Simulation summary

## near-interface Si dangling bond backed by three C, SiO2 on 4H-SiC(1-100), 0.2 Å into the 4H-SiC from interface 1, total charge 0, reaction: Si• + H2 → Si-H + H
r2SCAN+rVV10 results
remark: one path at one site in one model; the same calculation in HSE06 missed its lab check
initial-state energy relative to the isolated neutral dangling bond and gas-phase H2: -0.12 eV
energy of the separated products relative to the separated reactants: 0.74 eV

## SiO2/Si(001) interface (model 2), Si dangling bond (backed by three Si, a centre of the Pb family) near the interface, 1.2 Å into the Si from interface 2, total charge 0, reaction: Si• + H2 → Si-H + H
HISS results
remark: one path at one site in one model; the released atom ends up bonded, not free; the same calculation in HSE06 missed its lab check
initial-state energy relative to the isolated neutral dangling bond and gas-phase H2: 0.31 eV
transition-state energy, ETS, with the bare neutral dangling bond and H2 in the gas phase as the energy zero: 0.94 eV
final-state energy, EFS, with the bare neutral dangling bond and H2 in the gas phase as the energy zero: 0.18 eV
energy of the separated products relative to the separated reactants: 1.07 eV

## Si dangling bond back-bonded to three Si atoms near the Al2O3/Si(001) interface, 0.9 Å into the Si from interface 1, the upper (001) face of Si against Al2O3, total charge 0, reaction: Si• + H2 → Si-H + H
r2SCAN+rVV10 results
remark: one path at one site in one model; the bonds that change differ from those named; the released atom ends up bonded, not free; the same calculation in HSE06 missed its lab check
initial-state energy relative to the isolated neutral dangling bond and gas-phase H2: 0.22 eV
transition-state energy, ETS, with the bare neutral dangling bond and H2 in the gas phase as the energy zero: 1.17 eV
final-state energy, EFS, with the bare neutral dangling bond and H2 in the gas phase as the energy zero: -0.36 eV
energy of the separated products relative to the separated reactants: 1.48 eV

## Si_2O≡Si• center near the interface in model 2 of HfO2/SiO2 on Si(001), 0.5 Å into the Si from interface 4, the lower (001) face of Si against SiO2, total charge 0, reaction: Si• + H2 → Si-H + H
HISS results
remark: one path at one site in one model; the released atom ends up bonded, not free; the same calculation in HSE06 missed its lab check
initial-state energy relative to the isolated neutral dangling bond and gas-phase H2: 0.00 eV
transition-state energy, ETS, with the bare neutral dangling bond and H2 in the gas phase as the energy zero: 1.05 eV
final-state energy, EFS, with the bare neutral dangling bond and H2 in the gas phase as the energy zero: -0.35 eV
energy of the separated products relative to the separated reactants: 0.82 eV

## Ge DB with Ge_2O backbonding near the Al2O3/Ge(001) interface, 0.3 Å into the Ge from interface 2, the lower (001) face of Ge against Al2O3, total charge 0, reaction: Ge• + H2 → Ge-H + H
r²SCAN results
remark: one path at one site in one model; the released atom ends up bonded, not free; an end point may not be fully relaxed; the path dips below its start; not checked against measurements
initial-state energy relative to the isolated neutral dangling bond and gas-phase H2: 0.31 eV

## dangling bond on an N atom bonded to two Ga and one Al, near Si3N4/polar-Al0.25Ga0.75N interfaces, 0.8 Å into the Al0.25Ga0.75N from interface 2, the N face, (000-1), of Al0.25Ga0.75N against Si3N4, total charge 0, reaction: N• + H2 → N-H + H
HSE results
remark: one path at one site in one model; the released atom ends up bonded, not free; not checked against measurements
initial-state energy relative to the isolated neutral dangling bond and gas-phase H2: 0.19 eV
final-state energy, EFS, with the bare neutral dangling bond and H2 in the gas phase as the energy zero: -0.36 eV
energy of the separated products relative to the separated reactants: -0.34 eV

## Ge dangling bond back-bonded to three O atoms near the GeO2/Ge(001) interface, 3.7 Å into the amorphous GeO2 from interface 2, total charge 0, reaction: Ge• + H2 → Ge-H + H
RPBE results
remark: one path at one site in one model; not checked against measurements
initial-state energy relative to the isolated neutral dangling bond and gas-phase H2: 0.08 eV
transition-state energy, ETS, with the bare neutral dangling bond and H2 in the gas phase as the energy zero: 1.64 eV
final-state energy, EFS, with the bare neutral dangling bond and H2 in the gas phase as the energy zero: 1.46 eV
energy of the separated products relative to the separated reactants: 1.36 eV

## near-interface C dangling bond backed by three Si, Al2O3 on 4H-SiC(0001), 1.0 Å into the 4H-SiC from interface 2, the C face, (000-1), of 4H-SiC against Al2O3, total charge 0, reaction: among the atoms of C• + H2, a step that breaks C-H and Al-H and forms C-H, Al-H and Al-H
HSE results
remark: one path at one site in one model; the dangling bond's spin starts on another atom; an end point may not be fully relaxed; the path dips below its start; this method missed its lab check
initial-state energy relative to the isolated neutral dangling bond and gas-phase H2: 1.36 eV

## germanium dangling bond with two Si back-bonds and one Ge back-bond near the SiO2/Si0.25Ge0.75(001) interface, Si0.25Ge0.75 relaxed, 1.4 Å into the Si0.25Ge0.75 from interface 1, total charge 0, reaction: Ge• + H2 → Ge-H + H
RPBE results
remark: one path at one site in one model; the released atom ends up bonded, not free; the same calculation in HSE06 missed its lab check
initial-state energy relative to the isolated neutral dangling bond and gas-phase H2: 0.48 eV
transition-state energy, ETS, with the bare neutral dangling bond and H2 in the gas phase as the energy zero: 1.97 eV
energy of the separated products relative to the separated reactants: 1.77 eV

## N3≡Ga• dangling bond near the SiO2/Al0.25Ga0.75N polar-face interfaces, 0.6 Å into the Al0.25Ga0.75N from interface 1, the metal face, (0001), of Al0.25Ga0.75N against SiO2, total charge 0, reaction: Ga• + H2 → Ga-H + H
r²SCAN results
remark: one path at one site in one model; the H2 is bound to the site; the released atom ends up bonded, not free; not checked against measurements
initial-state energy relative to the isolated neutral dangling bond and gas-phase H2: -0.28 eV
transition-state energy, ETS, with the bare neutral dangling bond and H2 in the gas phase as the energy zero: 0.96 eV
final-state energy, EFS, with the bare neutral dangling bond and H2 in the gas phase as the energy zero: -0.10 eV
energy of the separated products relative to the separated reactants: 1.29 eV

## As_2O≡Ga• centre near the interface of Al2O3 on Ga-terminated GaAs(001), 0.5 Å into the GaAs from interface 2, the lower cation-terminated (001) face of GaAs against Al2O3, total charge 0, reaction: Ga• + H2 → Ga-H + H
r²SCAN results
remark: one path at one site in one model; the released atom ends up bonded, not free; not checked against measurements
initial-state energy relative to the isolated neutral dangling bond and gas-phase H2: 0.26 eV
transition-state energy, ETS, with the bare neutral dangling bond and H2 in the gas phase as the energy zero: 0.85 eV
final-state energy, EFS, with the bare neutral dangling bond and H2 in the gas phase as the energy zero: 0.34 eV
energy of the separated products relative to the separated reactants: 1.39 eV

## a Si dangling bond (backed by three O) near the interface of SiO2 on Si0.75Ge0.25(110) strained to Si, 4.3 Å into the amorphous SiO2 from interface 2, total charge 0, reaction: Si• + H2 → Si-H + H
HSE results
remark: one path at one site in one model; the reactants have a lower arrangement; this method missed its lab check
initial-state energy relative to the isolated neutral dangling bond and gas-phase H2: 0.38 eV

## Si DB with Si_2O backbonding near the HfO2/Si(001) interface, 0.4 Å into the Si from interface 1, the upper (001) face of Si against HfO2, total charge 0, reaction: Si• + H2 → Si-H + H
RPBE results
remark: one path at one site in one model; the released atom ends up bonded, not free; the same calculation in HSE06 missed its lab check
initial-state energy relative to the isolated neutral dangling bond and gas-phase H2: 0.49 eV
transition-state energy, ETS, with the bare neutral dangling bond and H2 in the gas phase as the energy zero: 1.31 eV
energy of the separated products relative to the separated reactants: 1.18 eV

## near-interface indium dangling bond (backed by two phosphorus atoms and one oxygen atom) in a stack of HfO2 on indium-terminated InP(001), 0.9 Å into the InP from interface 2, the lower cation-terminated (001) face of InP against HfO2, total charge 0, reaction: In• + H2 → In-H + H
r2SCAN+rVV10 results
remark: one path at one site in one model; the released atom ends up bonded, not free; not checked against measurements
initial-state energy relative to the isolated neutral dangling bond and gas-phase H2: -0.20 eV
transition-state energy, ETS, with the bare neutral dangling bond and H2 in the gas phase as the energy zero: 1.55 eV
final-state energy, EFS, with the bare neutral dangling bond and H2 in the gas phase as the energy zero: 1.07 eV
energy of the separated products relative to the separated reactants: 2.05 eV

## threefold-coordinated N with a dangling bond (bonded to three Ga) near Si3N4/GaN interfaces on polar GaN faces, 1.0 Å into the GaN from interface 2, the N face, (000-1), of GaN against Si3N4, total charge 0, reaction: among the atoms of N• + H2, a step that breaks N-Si and forms N-H and Si-N
r²SCAN results
remark: one path at one site in one model; not checked against measurements
initial-state energy relative to the isolated neutral dangling bond and gas-phase H2: -0.33 eV
energy of the separated products relative to the separated reactants: 0.53 eV